Computed values

Within r2SCAN meta-GGA, an O atom (neighbours Ga at 1.85 Å (which has 4 O), Zn at 1.98 Å (4 O), Zn at 2.00 Å (4 O), Zn at 2.31 Å (4 O); 3.37 Å from the defect) at an O vacancy holding one H (charge +1; as H on metal; the missing O was bonded to 2 Ga and 1 Zn; nearest metals Ga at 1.8 Å, Zn at 1.9 Å, Zn at 2.5 Å, Ga at 3.2 Å and Zn at 3.6 Å) in amorphous Ga-Zn oxide (Ga:Zn = 1:2) (remark: such values missed their lab check; a learned potential made the glass; includes a lasting rearrangement of the glass) is found to have an electric quadrupole coupling constant C_Q of the O-17 nucleus of 2.76 MHz and an asymmetry parameter of the nuclear quadrupole interaction of 0.16.

MoF6 adsorbed on methylated amorphous SiO2 (a model of SiOCH), with 2.8 Si-CH3 and 1.4 OH per nm² (1.45 nm² cell) was studied in transition-state theory on r2SCAN+rVV10 (remark: not checked against measurements; one patch of a glass that a learned potential made; the slab may have a lower form), where its E_a(molecular desorption, 250 °C) in the Arrhenius rate law equals 0.42 eV, its log10 of the frequency factor for molecular desorption in s⁻¹ at 250 °C equals 15.5, its log10 of the molecular desorption rate constant in s⁻¹ at 150 °C equals 10.5, its log10 of the molecular desorption rate constant in s⁻¹ at 250 °C equals 11.5, its log10 of the molecular desorption rate constant in s⁻¹ at 350 °C equals 12.1 and its log10 of the molecular desorption rate constant in s⁻¹ at 450 °C equals 12.5.

Within LAK on r2SCAN geometries, an O atom (bonded to 2 In and 2 Zn; 3.94 Å from the defect) at interstitial H (charge -1; as a hydroxyl; nearest metals Zn at 2.4 Å, Zn at 2.5 Å, Ga at 2.5 Å, Zn at 2.8 Å and In at 3.1 Å) in amorphous indium gallium zinc oxide with an atomic ratio of In:Ga:Zn = 1:3:2 (remark: such values missed their lab check; a learned potential made the glass; metals trap two of the electrons, and in HSE06 such forms are almost never as stable as charge +1; includes a lasting rearrangement of the glass; the sign means little, as η is near 1) is found to have an electric quadrupole coupling constant C_Q of the O-17 nucleus of -2.31 MHz.

the isolated neutral Li–Ta diatomic system (lowest electronic state found, relative to the separate atoms) was studied in scalar-relativistic ωB97M-V (remark: not checked against measurements), where its two-body interaction energy at 0.4 Å separation equals 688.3 eV, its two-body interaction energy at 0.45 Å separation equals 493.8 eV, its two-body interaction energy at 0.5 Å separation equals 360.8 eV and its two-body interaction energy at 0.6 Å separation equals 203.4 eV.

gaseous Zn(iPr)2 (name: diisopropylzinc) was studied in binary-encounter-Bethe (BEB) theory on Hartree-Fock orbitals with an ωB97M-V threshold (remark: not checked against measurements), where its σ_max (total electron-impact ionization) equals 19.4 Å² and its energy of the electron-impact ionisation cross-section maximum equals 75 eV.

A surface O atom (bonded to 2 Al, and to Zr of the adsorbate; accepting an H bond from O; level with the adsorbate-free surface's top heavy atom) beside the adsorbed product of the step O-H* + Zr(NMe2)4 → O-Zr(NMe2)3* + HNMe2 on hydroxylated alpha-phase Al2O3 (0001) with 15.3 × 10¹⁴ bridging OH groups per cm² (coverage 0.73 per nm²) was studied in PBEsol ΔSCF on r2SCAN+rVV10 geometries (remark: its lab check passed, but had no case like this; the product may have lower forms), where its BE(O 1s) relative to E_vac of the surface prior to adsorption (single-line experimental calibration) equals 533.64 eV and its XPS chemical shift of O 1s from the substrate component equals -0.70 eV.

An N atom (bonded to 2 C and Zr, and to Hf of the surface; one of 2 alike) of intact adsorbed Zr(NMe2)4 on hydroxylated (-111) face of monoclinic-phase HfO2 bearing 2.3 terminal and 2.3 bridging OH groups per square nanometer (coverage 0.76 per nm²) was studied in PBEsol ΔSCF on r2SCAN+rVV10 geometries (remark: not checked against measurements; at best metastable, as a reacted form is lower), where its ΔE_b(N 1s) vs. gas-phase Zr[N(CH3)2]4 (N bonded to 2 C and Zr) equals -0.09 eV.

the gas-phase reaction W(NEtMe)6 + H2O → W(NEtMe)5(OH) + HNEtMe was studied in ωB97M(2)//PBE0-D3(BJ) (remark: not checked against measurements; the barrier from the reactants' complex may be much higher), where its enthalpy of activation at 298 K (one step, relative to separated reactants) equals 186.2 kJ/mol.

Within ωB97M-V//ωB97X-D3(BJ), gaseous P(iPr)Cl2 (name: dichloro(isopropyl)phosphine) (remark: not checked against measurements) is found to have an adiabatic ionization energy of 8.81 eV, an electron affinity (adiabatic) of 0.89 eV and a vertical detachment energy (VDE) of the anion of 3.06 eV.

Within r2SCAN with semicore states, an O atom (bonded to 2 In and 1 Ga at 1.85 to 2.08 Å) in amorphous indium gallium zinc oxide with an atomic ratio of In:Ga:Zn = 3:1:2 (defect-free, quenched sample 5) (remark: such values missed their lab check; a learned potential made the glass) is found to have an electric quadrupole coupling constant C_Q of the O-17 nucleus of 4.81 MHz.

Cu(dmap)2 adsorbed on Cu(111) (dmap: 1-dimethylamino-2-propoxide) was studied in rev-vdW-DF2 (remark: this method missed its lab check on binding energies), where its ΔG of adsorption at 200 °C and a pressure of 10 Pa, harmonic adsorbate model equals -0.86 eV, its ΔG of adsorption at 300 °C and a pressure of 10 Pa, harmonic adsorbate model equals -0.57 eV and its ΔG of adsorption at 400 °C and a pressure of 10 Pa, harmonic adsorbate model equals -0.28 eV.

Within DFT-LDA, Al-doped wurtzite Ga0.75Sc0.25N with Al on 25% of cation sites (stress-free, one quasi-random Ga24Sc12Al12N48 cell, single domain) (remark: not checked against measurements) is found to have a piezoelectric stress constant e33 of 1.87 C/m2, a piezoelectric stress constant e31 of -0.62 C/m2, a piezoelectric stress constant e15 of -0.30 C/m2 and an e31,eff of a substrate-clamped thin film of -1.54 C/m2.

Within LAK on r2SCAN geometries, a Zn atom (bonded to 3 O; to 4 O without the defect; 2.99 Å from the defect) at interstitial H (charge +1; as a hydroxyl; nearest metals Zn at 2.3 Å, Ga at 2.4 Å, Zn at 2.9 Å, Zn at 3.0 Å and In at 3.0 Å) in amorphous indium gallium zinc oxide with an atomic ratio of In:Ga:Zn = 2:1:1 (remark: such values missed their lab check; a learned potential made the glass; the structure isn't a minimum in HSE06) is found to have a QCC C_Q for Zn-67 of 41.1 MHz.

Within rev-vdW-DF2, the cyclic adsorbate cyclo[CH2CH2CH2CHCHCH] on a Mo(110) slab is found to have a q_Bader(ads) of -0.93 e, an adsorbate-induced work function change, one adsorbate per 1.12 nm² of -0.75 eV and a maximum harmonic vibrational wavenumber of the adsorbate of 2966 cm⁻¹.

Mo in place of one Ti atom 2.2 Å below the TiN(100) surface was studied in rev-vdW-DF2, where its h_Mo above the clean-surface top atomic plane equals -2.13 Å, its Mo displacement from the ideal lattice site equals 0.07 Å, its r(Mo–nearest N) equals 2.15 Å, its partial charge on Mo from Bader analysis equals 1.29 e and its maximum host-atom displacement equals 0.13 Å.

Within r2SCAN meta-GGA, an ordered substitutional alloy with C occupying 1/32 of the Si sites in Si in Fd-3m (neutral Si31C cell of symmetry I-43m, in shear on (111) along [11-2], other stresses relaxed) is found to have an ε_⊥ (normal to the slip plane) at shear strain γ = 1.4% of 0.0 %, an ε_⊥ (normal to the slip plane) at shear strain γ = 3.5% of 0.0 %, an ε_⊥ (normal to the slip plane) at shear strain γ = 7% of 0.1 %, an ε_⊥ (normal to the slip plane) at shear strain γ = 10.5% of 0.1 %, an ε_⊥ (normal to the slip plane) at shear strain γ = 14% of 0.1 % and an ε_⊥ (normal to the slip plane) at shear strain γ = 17.5% of 0.1 %.

the elementary step *AlCl → *Al + *Cl on Rh(211) was studied in harmonic transition-state theory on RPBE//rev-vdW-DF2, where its lg(k_fwd/s⁻¹) at 200 °C equals 5.6, its lg(k_fwd/s⁻¹) at 300 °C equals 6.8, its lg(k_fwd/s⁻¹) at 400 °C equals 7.6, its log₁₀(k_−1/s⁻¹), reverse step, per site with θ = 1 for each reacting adsorbate, T = 300 °C equals 8.7 and its log10 of the reactive sticking probability at 300 °C equals 0.0.

The (O_N + H_i) complex in AlN (charge +1, spin 1/2, about Cs symmetry, nucleus: Al with 3 N at 1.87 to 1.89 Å, 1 H at 1.96 Å and 1 O at 1.98 Å, 1.96 Å from the atom with the most spin, mean of 2 alike) was studied in HSE06 hybrid DFT (remark: this charge is never the stable one), where its e²qQ/h of ²⁷Al equals 13.7 MHz, its nuclear quadrupole coupling asymmetry η equals 0.29, its net spin within the atom's Voronoi cell equals 0.005 electrons, its s-orbital spin population in the atom's PAW sphere equals -0.003 electrons, its PAW-sphere p spin population of the atom equals -0.001 electrons and its d-orbital spin population in the atom's PAW sphere equals 0.008 electrons.

the isolated neutral Cd–La diatomic system (lowest electronic state found, head-on collision, by centre-of-mass energy) was studied in scalar-relativistic MP2 (remark: not checked against measurements), where its distance of closest approach r_0 at E = 1 eV equals 2.465 Å, its distance of closest approach r_0 at E = 10 eV equals 1.889 Å, its distance of closest approach r_0 at E = 30 eV equals 1.570 Å, its distance of closest approach r_0 at E = 100 eV equals 1.247 Å, its distance of closest approach r_0 at E = 300 eV equals 0.992 Å and its distance of closest approach r_0 at E = 1000 eV equals 0.733 Å.

a freestanding (110)-oriented tetragonal ZrO2 (P42/nmc) thin film with a thickness of 6 cation layers (indexed on a 3.6 × 3.6 × 5.2 Å cell, with 2 HCl taken up on each face per 26 Å² cell) was studied in r2SCAN+rVV10 (remark: not checked against measurements; it may have no barrier to the lower form; only metastable), where its ⟨d_bond⟩ in cation layer 1 from the surface (both faces averaged) equals 2.211 Å, its ⟨d_bond⟩ in cation layer 2 from the surface (both faces averaged) equals 2.171 Å and its ⟨d_bond⟩ in cation layer 3 from the surface (both faces averaged) equals 2.156 Å.

monoclinic (P21/c) Hf0.5Zr0.5O2 with Al on 6.25% of the cation sites and compensating vacancies on 1.56% of the O sites (clamped to the polar phase's (111) plane at -2% biaxial strain, in its own lowest orientation, one quasi-random Hf15Zr15Al2O63 cell) was studied in r2SCAN+rVV10 (remark: not checked against measurements; the monoclinic phase is strongly distorted), where its calculated band gap (counting any defect levels) equals 4.4 eV.

Within r2SCAN+rVV10//rev-vdW-DF2, the reaction Ir(acac)2* → Ir(acac)* + acac* on Ir(211) (acac: acetylacetonate) (remark: this method puts whole depositions too far uphill) is found to have an energy change of the surface reaction, each species adsorbed on its own of -0.45 eV.

Within DFT (PBEsol), Ti-alloyed polar Pca2₁ ZrO2 with Ti on 18.8% of cation sites (stress-free, one quasi-random Zr26Ti6O64 cell, uniform polarization reversal with the polar and spacer layers swapping roles) (remark: the same calculation in r2SCAN+rVV10 missed its lab check; another path to the same state is lower; real films switch at far lower fields) is found to have an ideal coercive field from the steepest point of the switching energy profile, forward of 8.1 MV/cm and an intrinsic coercive field from max. dE/dP along the path, backward switching of 11.5 MV/cm.

the gas-phase dissociative electron attachment e⁻ + WOF4(OMe2) → WF4(OMe2)⁻ (as loosely held pieces) + O was studied in PBE0-D3(BJ)//ωB97X-D3(BJ) (remark: not checked against measurements), where its thermochemical threshold at 0 K equals 5.70 eV.